When ZrRhPdZn (space group I-4m2) is calculated with r2SCAN meta-GGA, the first-neighbor distance r(Rh–Zn) is 2.76 Å, the first-neighbor distance r(Zr–Pd) is 2.76 Å and the first-neighbor distance r(Zr–Rh) is 2.76 Å.